Mg2Ni2Sn [C2/c] / DFT (r2SCAN) / E_form: -0.18 eV atom⁻¹
ScPtSi [P-6m2] / DFT (r2SCAN) / E_form: -1.20 eV atom⁻¹